Simulation summary

1. Sr2CaGa2Ge2 (Immm): DFT (r2SCAN) small-sphere absorption in water over the 400–700 nm range 11 μm²/μm³, small-sphere absorption in water over the 700–1350 nm range 4.3 μm²/μm³
2. Sc2ZrAl (I-4m2): DFT (r2SCAN) magnitude of the Al quadrupole coupling constant 2.29 MHz, highest ν<sub>NQR</sub>(Al) 0.685 MHz
3. CaTa2Al4 (I4/mmm): DFT (r2SCAN) shortest Ta–Ta distance 2.72 Å, shortest Al–Al distance 2.76 Å, Ca–Al nearest-neighbor distance 2.95 Å
4. Mg<sub>2</sub>Au<sub>8</sub>Sb (No. 12): DFT (r2SCAN) optical dielectric constant (real part, 633 nm) -18, imaginary relative permittivity (2nk) at 633 nm 20